Boltzmann equation in r²SCAN+U predicts that RbBaCoF6 (F-43m, No. 216) (temperature: 300) has a mean lattice thermal conductivity at 300 K by the Boltzmann equation in r2SCAN+U of 1.82 W/(m K), a lattice thermal conductivity in its worst direction at 300 K by the Boltzmann equation in r2SCAN+U of 1.82 W/(m K) and a ratio of the best direction's lattice thermal conductivity to the worst's at 300 K by the Boltzmann equation in r2SCAN+U of 1.00.